{"formula": "reaction Ni(EtCp)2(g) + 37 O3(g) → Ni(s) + 14 CO2(g) + 37 O2(g) + 9 H2O(g)", "xc": "ωB97M(2) with measured sublimation enthalpies", "remark": "the same calculation in ωB97M-V missed its lab check", "reaction enthalpy at 298 K [eV]": -148.17}
{"formula": "monoclinic hafnium dioxide", "sg": "P2₁/c, No. 14", "case": "H at an interstitial site adjacent to a W substitutional on Hf, total magnetization (μB): 2 for q = -1, 1 for q = -2, metastable minimum for q = -2", "xc": "HSE06", "transition level above valence band (-1/-2) [eV]": 5.58, "transition level below conduction band (-1/-2) [eV]": 0.14}
{"formula": "Ga_Si near the Si₃N₄/Al₀.₂₅Ga₀.₇₅N polar-face interfaces", "case": "within amorphous Si₃N₄, 1.9 Å from interface 1 (Al₀.₂₅Ga₀.₇₅N (0001), metal face, against Si₃N₄), 4 N neighbours at the site", "xc": "HSE06", "remark": "one site in one model; the defect moves or rebonds away from this site", "net spin moment (charge state 0) [μB]": 1, "length of the Ga atom's shortest bond, to H (charge state 0) [Å]": 1.706, "intrinsic atomic orbital (IAO) charge of the Ga atom (charge state 0) [e]": 0.81, "largest Hirshfeld spin of one atom, on N (charge state 0) [μB]": 0.61}
{"formula": "bixbyite-phase In₂O₃(111) after hydroxylation, with 3.4 OH/nm² in bridging positions", "case": "C atom (in C5HF6O2; bonded to H and 2 C) of reacted hexafluoroacetylacetone (enol) (split into C5HF6O2 (on In) and H (on O)), coverage 0.56 × 10¹⁴ cm⁻²", "xc": "PBEsol ΔSCF on r2SCAN+rVV10 geometries", "remark": "not checked against measurements; other products may be lower", "core-level C 1s binding-energy shift (relative to C bonded to H and 2 C in gaseous Hhfac) [eV]": -2.48}
{"formula": "H/InN(0001̄)", "case": "reaction GaH(g) + H* → GaH2* (insertion in a surface bond) at a surface N atom, 0.75 ML H coverage, 1.30 nm² surface cell", "xc": "transition-state theory on HSE06-D3(BJ)//r2SCAN+rVV10", "remark": "not checked against measurements", "log10 of the rate constant of crossing the barrier in s⁻¹ (from the adsorbed state, 400 °C)": 3.2, "log10 of the rate constant of crossing the barrier in s⁻¹ (from the adsorbed state, 550 °C)": 5.0, "log10 of the rate constant of crossing the barrier in s⁻¹ (from the adsorbed state, 700 °C)": 6.2}
{"formula": "elementary step NiCl₂(ads) + H(ads) → NiCl(ads) + HCl(ads) on NiSi(111) (Ni/Si termination) precovered with 2.6 H atoms/nm²", "case": "lateral cell area: 1.16 nm²", "xc": "optB88-vdW//rev-vdW-DF2", "remark": "the same calculation in rev-vdW-DF2 missed its lab check on clean surfaces' barriers; the layer rearranges into a higher form than its reference, and a lower one may exist; the clean surface's value is doubtful; the barrier may be too low, as DFT didn't follow the whole path", "energy of the transition state less that on the clean surface, both relative to the gas [eV]": 0.55}
{"formula": "P in fcc Cu at the Σ = 11 symmetric tilt boundary, GB plane (332), rotation axis [11̄0]", "case": "solute coverage of one atom per 1.20 nm²", "xc": "PBEsol", "remark": "only its sign in r2SCAN was checked against measurements", "Rice-Wang change in the work of separation per solute atom (negative if embrittling) (solute at its most stable site on either fracture surface) [eV]": -0.72}
{"formula": "ZB Zn₀.₆₇Mg₀.₃₃O containing 4.17% beryllium (cation basis)", "case": "zero pressure, one Zn₃₀Mg₁₆Be₂O₄₈ SQS", "xc": "LDA", "remark": "not checked against measurements", "lattice constant a [Å]": 4.465}